Calculated properties

When Zn3Ni3(AsO4)4 (P21/c) is calculated with r²SCAN+U, the net magnetization is 0.0 μB/atom.
We ran r²SCAN+D4 on Hg3F2 (Fdd2) and found that its net magnetization is 0.0 μB/atom.